Relaxed structures from a DFT study of the reaction O-H* + W(NtBu)2(NMe2)2 → O-W(NtBu)2(NMe2)* + HNMe2 (first ligand exchange) on hydroxylated monoclinic HfO2(-111), with 2.3 terminal OH and 2.3 bridging OH per nm²

They can include metastable forms and reference structures, such as a clean host or a free molecule. Learned potentials proposed many of the starting structures, and made any amorphous part.

A slab (C12H42Hf36N4O78W), relaxed in r2SCAN+rVV10 with the first 45 atoms held:
173
Lattice="11.8704 0 0 -4.9449 11.0328 0 0 0 30" pbc="T T F"
H 5.751 0.775 6.004
H 0.148 4.439 6
H 6.411 8.122 6.001
O 6.536 0.742 6.556
O 0.933 4.409 6.553
O 7.196 8.091 6.554
H 7.313 2.317 6.789
H 1.708 5.995 6.787
H -3.897 9.674 6.787
O 7.827 3.063 7.194
O 2.221 6.74 7.193
O -3.384 10.418 7.194
O 10.59 0.437 7.717
O 4.985 4.115 7.717
O -0.62 7.793 7.717
O 4.18 0.523 7.891
O -1.425 4.201 7.891
O 4.84 7.878 7.891
O 1.743 1.992 8.309
Hf 9.5 2.307 8.263
O 8.008 5.67 8.308
Hf 3.895 5.984 8.263
O 2.403 9.348 8.307
Hf -1.71 9.662 8.263
Hf 6.26 0.164 8.485
O 8.253 0.694 8.528
Hf 3.756 2.563 8.468
Hf 0.655 3.841 8.484
O 2.648 4.372 8.528
Hf -1.849 6.241 8.467
Hf 6.92 7.519 8.484
O -2.957 8.05 8.527
Hf 4.416 9.918 8.467
Hf 0.508 0.409 8.787
Hf 6.774 4.087 8.787
Hf 1.168 7.764 8.787
O 5.817 2.115 9.188
O 0.213 5.793 9.187
O 6.478 9.47 9.187
O -0.555 2.245 9.378
O 5.71 5.923 9.378
O 0.105 9.6 9.378
O 8.502 3.201 9.729
O 2.897 6.879 9.728
O -2.708 10.556 9.728
O 3.699 2.77 10.436
O -1.906 6.439 10.432
O 4.359 10.111 10.434
O 6.609 0.143 10.786
O 1.011 3.826 10.787
O 7.273 7.518 10.798
O 0.206 0.294 10.939
O 6.469 3.983 10.947
O 0.862 7.651 10.934
Hf 5.49 1.984 11.298
Hf -0.107 5.651 11.29
Hf 6.147 9.33 11.29
Hf -0.27 2.276 11.542
Hf 0.385 9.626 11.537
O 4.222 0.414 11.612
O -1.379 4.09 11.619
Hf 5.996 5.964 11.602
O 4.886 7.767 11.618
O 9.623 1.674 11.67
O 4.028 5.355 11.695
O -1.602 9.041 11.666
Hf -2.697 10.859 11.744
Hf 8.507 3.498 11.75
Hf 2.918 7.165 11.763
Hf 8.356 0.118 11.974
Hf 2.76 3.792 11.99
Hf -2.85 7.466 11.978
O 1.774 1.795 12.349
O 8.046 5.479 12.344
O 2.42 9.138 12.348
O 7.229 1.951 12.494
O 1.64 5.628 12.504
O -3.989 9.316 12.549
O -1.044 6.703 12.822
O 5.214 10.335 12.85
O 4.55 2.998 12.86
O -0.287 2.514 13.563
O 6.002 6.244 13.633
O 0.351 9.87 13.571
O 8.786 3.495 13.907
O -2.399 10.873 13.909
O 3.21 7.19 13.96
O 3.064 11.025 14.044
O 2.42 3.649 14.083
O -3.166 7.365 14.077
Hf 1.465 1.691 14.507
Hf 7.709 5.352 14.505
Hf 2.117 9.02 14.481
O -0.003 5.054 14.671
Hf -3.618 9.302 14.735
O 5.591 1.377 14.757
Hf 7.588 1.911 14.785
Hf 4.487 3.21 14.833
Hf 1.994 5.595 14.794
Hf -1.098 6.871 14.779
Hf 5.15 10.59 14.799
O 0.249 0.101 14.967
Hf -1.267 3.475 15.011
O 6.508 3.738 15.025
O 0.899 7.436 15.018
O 6.303 8.769 14.956
Hf -0.595 10.826 15.036
Hf 4.997 7.178 15.242
O 9.657 1.547 15.391
O 4.038 5.212 15.427
O -1.579 8.921 15.444
O -2.315 5.337 15.461
O 3.895 9.075 15.47
O 3.254 1.648 15.574
O 0.399 2.703 16.08
O 6.82 6.309 16.101
O 1.067 10.049 16.096
H 0.9 3.477 16.473
H 1.597 10.8 16.482
O 7.334 1.269 16.726
O 1.573 4.968 16.702
O -3.56 9.173 16.985
H -2.61 8.975 17.055
H 8.167 1.183 17.198
H 2.286 4.971 17.342
H 9.665 3.698 17.382
N 4.939 7.431 17.509
H 5.783 9.388 17.52
H -1.213 5.774 17.608
H 5.485 2.658 17.68
H 2.812 7.313 17.664
H 4.018 9.331 17.736
H 7.944 3.445 17.751
H 3.964 3.604 17.759
H 7.854 8.678 17.761
H 3.719 5.79 17.915
C 4.96 8.828 17.973
C 8.843 3.963 18.082
W 6.847 6.259 18.085
C 3.722 6.861 18.09
N 8.653 5.383 18.151
C 4.683 3.013 18.335
C -1.951 6.039 18.382
H -2.066 7.121 18.404
H 4.155 2.14 18.727
N 5.941 5.005 18.915
H 9.162 3.544 19.05
N 7.36 7.698 19.066
H 5.101 8.859 19.055
H 3.691 7.026 19.175
H -1.508 5.726 19.34
C 5.276 3.859 19.474
H 7.028 2.575 19.584
H -3.621 10.173 19.658
H 3.383 4.853 19.92
H 6.509 10.169 19.954
C 6.292 3.012 20.256
C 7.467 9.804 20.324
C 4.167 4.303 20.438
H -2.192 8.223 20.398
C 7.498 8.272 20.396
H 5.778 2.2 20.774
H 3.716 3.427 20.909
H 5.399 8.036 20.935
H 6.809 3.628 20.994
H -2.956 6.749 21.017
C -3.024 7.838 20.99
H 4.579 4.945 21.218
C 6.384 7.758 21.314
H -4.237 10.231 21.316
H 6.427 6.669 21.373
H -2.924 8.223 22.007
H 6.496 8.171 22.319

A slab (C12H42Hf36N4O78W), relaxed in r2SCAN+rVV10 with the first 45 atoms held:
173
Lattice="11.8704 0 0 -4.9449 11.0328 0 0 0 30" pbc="T T F"
H 5.751 0.775 6.004
H 0.148 4.439 6
H 6.411 8.122 6.001
O 6.536 0.742 6.556
O 0.933 4.409 6.553
O 7.196 8.091 6.554
H 7.313 2.317 6.789
H 1.708 5.995 6.787
H -3.897 9.674 6.787
O 7.827 3.063 7.194
O 2.221 6.74 7.193
O -3.384 10.418 7.194
O 10.59 0.437 7.717
O 4.985 4.115 7.717
O -0.62 7.793 7.717
O 4.18 0.523 7.891
O -1.425 4.201 7.891
O 4.84 7.878 7.891
O 1.743 1.992 8.309
Hf 9.5 2.307 8.263
O 8.008 5.67 8.308
Hf 3.895 5.984 8.263
O 2.403 9.348 8.307
Hf -1.71 9.662 8.263
Hf 6.26 0.164 8.485
O 8.253 0.694 8.528
Hf 3.756 2.563 8.468
Hf 0.655 3.841 8.484
O 2.648 4.372 8.528
Hf -1.849 6.241 8.467
Hf 6.92 7.519 8.484
O -2.957 8.05 8.527
Hf 4.416 9.918 8.467
Hf 0.508 0.409 8.787
Hf 6.774 4.087 8.787
Hf 1.168 7.764 8.787
O 5.817 2.115 9.188
O 0.213 5.793 9.187
O 6.478 9.47 9.187
O -0.555 2.245 9.378
O 5.71 5.923 9.378
O 0.105 9.6 9.378
O 8.502 3.201 9.729
O 2.897 6.879 9.728
O -2.708 10.556 9.728
O 3.691 2.782 10.443
O -1.889 6.448 10.437
O 4.375 10.147 10.421
O 6.603 0.177 10.781
O 1.031 3.846 10.814
O 7.287 7.505 10.798
O 0.206 0.303 10.936
O 6.462 3.98 10.946
O 0.858 7.64 10.961
Hf 5.476 1.991 11.307
Hf -0.097 5.648 11.291
Hf 6.158 9.335 11.285
Hf -0.266 2.293 11.535
O 4.88 7.774 11.536
O 4.209 0.405 11.571
O -1.384 4.09 11.568
Hf 5.983 5.963 11.583
Hf 0.384 9.651 11.578
O 9.635 1.697 11.698
O 4.011 5.354 11.695
Hf 2.917 7.193 11.725
O -1.58 9.014 11.725
Hf 8.506 3.505 11.756
Hf -2.686 10.847 11.759
Hf 8.356 0.143 11.946
Hf 2.791 3.769 12.045
Hf -2.851 7.446 11.985
O 2.434 9.193 12.274
O 1.743 1.786 12.356
O 8.024 5.465 12.353
O 7.22 1.969 12.518
O -3.97 9.313 12.518
O 1.647 5.624 12.59
O 5.206 10.351 12.819
O 4.516 2.922 12.891
O -1.076 6.555 12.873
O -0.257 2.653 13.583
O 5.99 6.283 13.593
O 0.396 9.96 13.598
O 3.27 7.305 13.806
O 8.812 3.531 13.924
O 8.044 0.033 14.029
O -2.367 10.926 13.956
O -3.196 7.315 14.068
O 2.4 3.608 14.178
Hf 2.157 9.094 14.409
Hf 1.449 1.68 14.486
Hf 7.693 5.38 14.497
Hf 2.076 5.73 14.715
Hf -3.633 9.266 14.741
Hf 7.568 1.932 14.788
Hf -1.093 6.877 14.809
O 0.898 7.504 14.785
O 6.24 8.758 14.783
Hf 5.162 10.595 14.77
O 5.541 1.371 14.916
Hf 4.477 3.191 14.939
O 0.24 0.087 14.965
O 6.503 3.759 14.986
Hf -1.257 3.487 15.073
O 0.135 5.133 15.135
O 4.107 5.184 15.102
Hf 4.902 7.193 15.138
Hf -0.618 10.756 15.239
O -1.552 8.858 15.306
O 9.66 1.616 15.424
O 3.933 9.145 15.538
O -2.343 5.328 15.554
O 3.089 1.567 15.825
O 0.379 2.63 16.093
O 6.64 6.382 16.124
O 1.232 9.999 16.052
O 3.014 6.825 16.407
H 7.176 7.129 16.498
H 1.72 10.766 16.458
O 7.4 1.248 16.733
O -3.854 8.648 16.693
H 2.601 7.605 16.794
H 0.703 2.254 16.953
H 8.273 1.17 17.131
H 0.297 8.29 17.099
H -3.003 8.582 17.134
H 2.392 3.917 17.179
N 4.406 3.204 17.316
H 5.996 4.575 17.471
H 3.602 5.162 17.452
H -3.966 10.62 17.528
H -1.349 7.83 17.613
N -0.988 10.755 17.583
C 3.33 4.14 17.708
H 6.414 2.887 17.848
C -0.402 8.274 17.93
H 11.451 0.572 17.972
W 3.426 1.462 17.984
C 5.651 3.657 17.954
C 0.607 0.3 18.255
N 1.43 1.51 18.314
C -0.59 9.672 18.549
H 1.557 9.926 18.489
H -0.001 7.627 18.714
H 3.147 4.105 18.788
H 5.48 3.865 19.014
H -2.623 9.162 19.119
H -0.179 2.516 19.197
C 0.743 10.037 19.205
H -4.378 10.838 19.234
H 1.363 3.362 19.34
C 0.898 2.38 19.357
H 5.674 0.033 19.547
N 3.939 1.706 19.649
C -1.705 9.515 19.592
H 0.937 9.38 20.058
H -1.924 10.454 20.092
H -1.411 8.778 20.344
H 1.037 1.94 20.354
H 6.338 2.682 20.453
H 4.239 4.222 20.725
C 4.317 2.057 21.003
H 6.252 1.048 21.12
C 5.843 2.054 21.192
H 2.7 3.501 21.228
C 3.782 3.455 21.35
H 4.12 0.048 21.819
H 2.624 0.996 21.878
C 3.709 1.043 21.984
H 6.075 2.441 22.186
H 4.019 3.683 22.391
H 3.944 1.346 23.006

A slab (C12H42Hf36N4O78W), relaxed in r2SCAN+rVV10 with the first 45 atoms held:
173
Lattice="11.8704 0 0 -4.9449 11.0328 0 0 0 30" pbc="T T F"
H 5.751 0.775 6.004
H 0.148 4.439 6
H 6.411 8.122 6.001
O 6.536 0.742 6.556
O 0.933 4.409 6.553
O 7.196 8.091 6.554
H 7.313 2.317 6.789
H 1.708 5.995 6.787
H -3.897 9.674 6.787
O 7.827 3.063 7.194
O 2.221 6.74 7.193
O -3.384 10.418 7.194
O 10.59 0.437 7.717
O 4.985 4.115 7.717
O -0.62 7.793 7.717
O 4.18 0.523 7.891
O -1.425 4.201 7.891
O 4.84 7.878 7.891
O 1.743 1.992 8.309
Hf 9.5 2.307 8.263
O 8.008 5.67 8.308
Hf 3.895 5.984 8.263
O 2.403 9.348 8.307
Hf -1.71 9.662 8.263
Hf 6.26 0.164 8.485
O 8.253 0.694 8.528
Hf 3.756 2.563 8.468
Hf 0.655 3.841 8.484
O 2.648 4.372 8.528
Hf -1.849 6.241 8.467
Hf 6.92 7.519 8.484
O -2.957 8.05 8.527
Hf 4.416 9.918 8.467
Hf 0.508 0.409 8.787
Hf 6.774 4.087 8.787
Hf 1.168 7.764 8.787
O 5.817 2.115 9.188
O 0.213 5.793 9.187
O 6.478 9.47 9.187
O -0.555 2.245 9.378
O 5.71 5.923 9.378
O 0.105 9.6 9.378
O 8.502 3.201 9.729
O 2.897 6.879 9.728
O -2.708 10.556 9.728
O 3.698 2.773 10.437
O -1.905 6.437 10.431
O 4.359 10.113 10.433
O 6.608 0.145 10.786
O 1.013 3.825 10.788
O 7.273 7.518 10.797
O 0.207 0.294 10.939
O 6.468 3.983 10.948
O 0.862 7.649 10.935
Hf 5.488 1.986 11.3
Hf -0.105 5.65 11.289
Hf 6.147 9.33 11.29
Hf -0.269 2.276 11.542
Hf 0.385 9.626 11.537
O 4.222 0.413 11.614
O -1.377 4.09 11.619
Hf 5.996 5.965 11.6
O 4.883 7.768 11.616
O 9.625 1.676 11.67
O 4.027 5.355 11.698
O -1.602 9.039 11.662
Hf -2.696 10.856 11.743
Hf 8.508 3.499 11.75
Hf 2.916 7.165 11.764
Hf 8.356 0.12 11.972
Hf 2.761 3.792 11.997
Hf -2.851 7.465 11.976
O 8.049 5.478 12.343
O 2.418 9.14 12.345
O 1.775 1.792 12.351
O 7.23 1.954 12.493
O 1.636 5.625 12.512
O -3.99 9.315 12.547
O -1.04 6.7 12.82
O 5.216 10.341 12.847
O 4.545 2.996 12.866
O -0.283 2.519 13.566
O 6.013 6.256 13.625
O 0.346 9.858 13.572
O 8.791 3.497 13.91
O -2.399 10.865 13.907
O 3.199 7.197 13.957
O 3.063 11.026 14.041
O 2.412 3.644 14.097
O -3.164 7.367 14.074
Hf 1.472 1.682 14.502
Hf 7.706 5.355 14.508
Hf 2.114 9.02 14.482
O -0.003 5.058 14.706
Hf -3.619 9.301 14.737
O 5.595 1.371 14.752
Hf 7.589 1.91 14.785
Hf 4.489 3.207 14.842
Hf 2.009 5.595 14.805
Hf -1.1 6.876 14.773
Hf 5.15 10.591 14.796
O 6.304 8.771 14.941
O 0.251 0.101 14.972
Hf -1.268 3.475 15.01
O 6.512 3.735 15.023
O 0.901 7.428 15.046
Hf -0.593 10.824 15.038
Hf 4.996 7.184 15.23
O 9.662 1.548 15.39
O 4.06 5.21 15.376
O -2.317 5.346 15.463
O -1.579 8.917 15.45
O 3.895 9.08 15.455
O 3.254 1.635 15.57
O 0.413 2.705 16.088
O 6.807 6.311 16.098
O 1.066 10.047 16.096
H 0.96 3.437 16.471
H 1.598 10.799 16.481
O 7.33 1.249 16.718
O 1.736 5.015 16.753
O -3.557 9.166 16.994
H -2.604 8.973 17.051
H 8.157 1.167 17.202
H 0.995 5.375 17.248
H 9.462 3.6 17.298
N 4.951 7.487 17.484
H 5.872 9.413 17.485
H 5.365 2.759 17.586
H -1.285 5.582 17.625
H 3.845 3.734 17.663
H 2.835 7.557 17.656
H 4.102 9.419 17.675
H 7.759 3.418 17.755
H 3.54 5.937 17.791
H 7.87 8.669 17.779
C 5.023 8.887 17.93
C 8.691 3.895 18.049
C 3.69 6.98 18.044
N 8.565 5.316 18.14
W 6.786 6.278 18.085
C 4.545 3.109 18.226
C -2.018 5.91 18.384
H -2.067 6.996 18.363
H 4.001 2.23 18.579
N 5.845 5.045 18.898
H 9.043 3.446 18.992
H 5.145 8.92 19.011
H 3.684 7.09 19.137
N 7.379 7.679 19.085
C 5.125 3.908 19.406
H -1.61 5.602 19.361
H 6.844 2.579 19.565
H 3.242 4.934 19.78
H -2.373 9.161 19.781
H 7.103 10.233 19.862
C 6.086 3.019 20.211
C 3.991 4.367 20.331
C 7.65 8.197 20.42
H -2.138 7.551 20.491
C -2.714 8.472 20.559
H 5.529 2.208 20.685
C 6.917 9.524 20.671
H 3.504 3.496 20.775
H 5.842 9.374 20.764
H 6.581 3.606 20.988
H 4.387 4.991 21.133
H 7.761 6.234 21.327
H 6.154 6.963 21.379
C 7.221 7.172 21.473
H -2.511 8.931 21.528
H 7.272 9.966 21.605
H 7.421 7.544 22.481

A slab (C12H42Hf36N4O78W), relaxed in r2SCAN+rVV10 with the first 45 atoms held:
173
Lattice="11.8704 0 0 -4.9449 11.0328 0 0 0 30" pbc="T T F"
H 5.751 0.775 6.004
H 0.148 4.439 6
H 6.411 8.122 6.001
O 6.536 0.742 6.556
O 0.933 4.409 6.553
O 7.196 8.091 6.554
H 7.313 2.317 6.789
H 1.708 5.995 6.787
H -3.897 9.674 6.787
O 7.827 3.063 7.194
O 2.221 6.74 7.193
O -3.384 10.418 7.194
O 10.59 0.437 7.717
O 4.985 4.115 7.717
O -0.62 7.793 7.717
O 4.18 0.523 7.891
O -1.425 4.201 7.891
O 4.84 7.878 7.891
O 1.743 1.992 8.309
Hf 9.5 2.307 8.263
O 8.008 5.67 8.308
Hf 3.895 5.984 8.263
O 2.403 9.348 8.307
Hf -1.71 9.662 8.263
Hf 6.26 0.164 8.485
O 8.253 0.694 8.528
Hf 3.756 2.563 8.468
Hf 0.655 3.841 8.484
O 2.648 4.372 8.528
Hf -1.849 6.241 8.467
Hf 6.92 7.519 8.484
O -2.957 8.05 8.527
Hf 4.416 9.918 8.467
Hf 0.508 0.409 8.787
Hf 6.774 4.087 8.787
Hf 1.168 7.764 8.787
O 5.817 2.116 9.188
O 0.213 5.793 9.187
O 6.478 9.47 9.187
O -0.556 2.245 9.378
O 5.71 5.923 9.378
O 0.104 9.6 9.378
O 8.502 3.201 9.728
O 2.897 6.879 9.728
O -2.708 10.556 9.728
O 3.699 2.76 10.432
O -1.908 6.444 10.433
O 4.36 10.121 10.435
O 6.611 0.147 10.793
O 1.007 3.824 10.784
O 7.275 7.505 10.789
O 0.205 0.295 10.938
O 6.47 3.975 10.937
O 0.865 7.662 10.945
Hf 5.495 1.971 11.29
Hf -0.115 5.658 11.293
Hf 6.153 9.333 11.293
Hf -0.271 2.274 11.534
Hf 5.997 5.954 11.541
O 4.223 0.412 11.616
O -1.382 4.09 11.614
O 4.886 7.77 11.616
Hf 0.386 9.641 11.601
O 9.623 1.681 11.671
O 4.02 5.36 11.671
Hf 2.903 7.179 11.747
O -1.584 9.032 11.692
Hf 8.508 3.491 11.752
Hf -2.688 10.843 11.757
Hf 8.358 0.121 11.986
Hf 2.757 3.8 11.97
Hf -2.848 7.466 11.986
O 1.771 1.785 12.347
O 8.034 5.466 12.352
O 2.43 9.157 12.356
O 7.228 1.948 12.512
O 1.628 5.635 12.492
O -3.97 9.306 12.514
O 4.561 3 12.839
O -1.056 6.674 12.847
O 5.217 10.364 12.842
O -0.281 2.533 13.563
O 5.984 6.206 13.57
O 0.373 9.918 13.637
O 8.801 3.51 13.919
O 3.202 7.195 13.908
O 2.418 3.68 14.048
O -2.388 10.878 13.961
O -3.182 7.323 14.078
O 3.096 11.024 14.085
Hf 1.465 1.677 14.477
Hf 7.731 5.353 14.507
Hf 2.115 9.043 14.494
O 6.267 8.743 14.741
Hf 7.593 1.916 14.823
Hf 4.504 3.232 14.789
O -0.009 5.065 14.76
Hf 1.988 5.604 14.778
Hf -1.112 6.884 14.814
Hf -3.607 9.269 14.789
Hf 5.164 10.559 14.802
O 5.601 1.397 14.869
O 0.253 0.083 15.021
Hf -1.261 3.459 15.022
O 6.517 3.77 15.008
Hf 5.007 7.148 15.025
O 0.908 7.441 14.978
Hf -0.634 10.851 15.226
O 9.692 1.564 15.406
O 4.057 5.247 15.407
O -1.543 8.89 15.406
O 3.243 1.738 15.496
O 3.935 9.015 15.546
O -2.356 5.323 15.57
O 0.425 2.715 16.092
O 6.673 6.383 16.095
O 1.144 10.018 16.114
H 0.945 3.474 16.468
H 7.202 7.15 16.467
H 1.669 10.709 16.575
O 1.731 5.015 16.728
O 8.005 8.583 16.711
O 7.442 1.353 16.782
H 8.306 1.328 17.203
H 2.564 4.949 17.203
H -3.019 8.429 17.153
H 2.008 1.17 17.292
H -1.01 6.134 17.286
H 0.329 7.333 17.345
N 3.792 0.076 17.691
H 4.107 2.166 17.665
H -3.208 10.5 17.706
C 2.345 0.348 17.923
H 5.595 1.212 17.888
C -0.437 6.823 17.926
H 3.395 10.053 17.984
C 4.539 1.28 18.145
H 3.228 8.31 18.132
H 8.884 6.466 18.52
N -1.339 7.772 18.565
H 0.07 6.184 18.659
C 3.428 9.225 18.692
H 2.175 0.635 18.965
W -0.66 9.554 18.997
H 4.433 9.166 19.121
H 4.436 1.421 19.228
C -2.441 7.091 19.238
N 1.082 9.459 19.182
H -3.132 7.814 19.663
H 7.501 0.539 19.838
C 2.383 9.416 19.794
H -2.064 6.438 20.037
H 2.252 7.299 20.222
N -1.466 9.987 20.494
C 2.639 10.734 20.532
C 2.437 8.23 20.762
H 3.638 10.74 20.973
H 3.42 8.168 21.235
H 1.905 10.872 21.328
H 2.863 1.391 21.415
H 1.679 8.334 21.539
H -3.844 10.596 21.478
H 4.542 1.014 21.836
C -1.727 10.33 21.866
H -3.409 8.969 22.022
C 3.499 0.79 22.068
C -3.203 10.032 22.157
H -0.993 8.435 22.617
H 0.216 9.728 22.606
C -0.834 9.5 22.792
H 3.302 1.077 23.103
H -3.453 10.306 23.184
H -1.058 9.72 23.838

A slab (C10H35Hf36N3O78W), relaxed in r2SCAN+rVV10 with the first 45 atoms held:
163
Lattice="11.8704 0 0 -4.9449 11.0328 0 0 0 30" pbc="T T F"
H 5.751 0.775 6.004
H 0.148 4.439 6
H 6.411 8.122 6.001
O 6.536 0.742 6.556
O 0.933 4.409 6.553
O 7.196 8.091 6.554
H 7.313 2.317 6.789
H 1.708 5.995 6.787
H -3.897 9.674 6.787
O 7.827 3.063 7.194
O 2.221 6.74 7.193
O -3.384 10.418 7.194
O 10.59 0.437 7.717
O 4.985 4.115 7.717
O -0.62 7.793 7.717
O 4.18 0.523 7.891
O -1.425 4.201 7.891
O 4.84 7.878 7.891
O 1.743 1.992 8.309
Hf 9.5 2.307 8.263
O 8.008 5.67 8.308
Hf 3.895 5.984 8.263
O 2.403 9.348 8.307
Hf -1.71 9.662 8.263
Hf 6.26 0.164 8.485
O 8.253 0.694 8.528
Hf 3.756 2.563 8.468
Hf 0.655 3.841 8.484
O 2.648 4.372 8.528
Hf -1.849 6.241 8.467
Hf 6.92 7.519 8.484
O -2.957 8.05 8.527
Hf 4.416 9.918 8.467
Hf 0.508 0.409 8.787
Hf 6.774 4.087 8.787
Hf 1.168 7.764 8.787
O 5.817 2.115 9.188
O 0.213 5.793 9.187
O 6.478 9.47 9.187
O -0.555 2.245 9.378
O 5.71 5.923 9.378
O 0.105 9.6 9.378
O 8.502 3.201 9.729
O 2.897 6.879 9.728
O -2.708 10.556 9.728
O 3.699 2.759 10.432
O -1.905 6.45 10.439
O 4.361 10.118 10.432
O 6.607 0.147 10.794
O 1.009 3.828 10.787
O 7.284 7.506 10.801
O 0.206 0.294 10.939
O 6.472 3.978 10.936
O 0.863 7.661 10.95
Hf 5.495 1.975 11.29
Hf -0.121 5.665 11.312
Hf 6.152 9.329 11.288
Hf -0.268 2.278 11.532
Hf 5.999 5.959 11.54
O 4.224 0.414 11.619
O -1.386 4.087 11.599
O 4.884 7.77 11.607
Hf 0.383 9.639 11.614
O 9.625 1.678 11.671
Hf 8.512 3.489 11.747
O 4.019 5.363 11.668
Hf 2.9 7.179 11.746
O -1.588 9.031 11.7
Hf -2.682 10.853 11.75
Hf 8.358 0.12 11.974
Hf 2.758 3.803 11.969
Hf -2.82 7.446 12.012
O 1.772 1.79 12.344
O 8.037 5.464 12.357
O 2.427 9.16 12.353
O 7.226 1.948 12.508
O 1.63 5.634 12.506
O -3.969 9.308 12.516
O 4.563 3.008 12.84
O 5.208 10.353 12.836
O -1.059 6.641 12.884
O -0.273 2.562 13.557
O 5.986 6.215 13.572
O 0.349 9.889 13.65
O 8.8 3.499 13.903
O 3.211 7.2 13.901
O 2.425 3.683 14.047
O -2.386 10.886 13.954
O -3.176 7.327 14.119
O 3.097 11.029 14.07
Hf 1.465 1.689 14.482
Hf 7.736 5.347 14.489
Hf 2.102 9.048 14.488
O 6.254 8.75 14.729
Hf -3.649 9.316 14.693
O 5.595 1.419 14.848
Hf 7.593 1.925 14.799
Hf 4.501 3.241 14.793
O 0.006 5.053 14.817
Hf 1.996 5.601 14.784
Hf 5.136 10.564 14.795
Hf -1.094 6.836 14.93
O 0.225 0.1 14.962
Hf -1.264 3.443 15.032
O 6.518 3.78 15.008
Hf 4.992 7.155 15.019
O 0.925 7.434 14.992
Hf -0.633 10.903 15.263
O 9.685 1.563 15.397
O 4.067 5.264 15.408
O -1.568 8.899 15.415
O 3.233 1.747 15.501
O 9.499 5.271 15.556
O 3.928 9.014 15.562
O 0.416 2.685 16.097
O 6.677 6.389 16.11
O 1.21 10.093 16.076
H 0.952 3.436 16.475
H 7.191 7.123 16.498
H 1.734 10.81 16.512
O 1.776 4.92 16.717
O -3.789 8.804 16.698
O 7.438 1.337 16.751
H 8.287 1.296 17.199
H 2.614 4.839 17.182
N -0.932 7.193 17.389
H 0.765 8.486 17.396
N -1.323 10.599 17.421
H 3.903 2.482 17.532
W -2.128 8.888 17.526
H 5.469 1.606 17.562
H 1.1 6.779 17.769
H -0.717 5.172 17.922
H -2.394 5.757 17.939
C 0.397 7.603 17.914
C 4.552 1.824 18.111
H 1.851 1.441 18.224
C -1.365 6.023 18.169
C 3.795 0.553 18.534
C 2.421 0.993 19.042
H 4.846 2.362 19.014
H 0.321 7.816 18.989
H 6.546 8.566 19.103
H -1.271 6.224 19.24
N -2.695 8.7 19.175
H 0.687 10.704 19.258
H 1.859 0.148 19.431
C -0.311 10.933 19.64
H 7.829 6.455 19.713
H 2.531 1.737 19.836
H 6.989 10.117 19.821
C 6.944 9.043 20
H -0.77 10.012 19.993
C -3.534 8.479 20.324
H 4.74 0.583 20.487
C 8.209 6.974 20.594
H 6.263 8.856 20.832
H -2.698 6.544 20.867
H 7.514 6.811 21.42
H -2.861 10.243 21.41
C -2.945 9.167 21.559
H -1.952 8.771 21.78
H -3.588 8.987 22.423
